DFT results

Q: What does r²SCAN give for rhombohedral CoLa (space group R-3m, rhombohedral)?
A: The net moment is 1.0 μB per atom.

Task: estimate the r²SCAN result for Zr6Al4N3 (space group C2/m).
Answer: bulk modulus 155 GPa